orthorhombic silver sulfate [No. 70], (001) surface plane, terminated by 2 O, with Ag<sub>2</sub>S beneath, from the bulk band edges
functional: r²SCAN
conduction band minimum below the vacuum level: 4.56 eV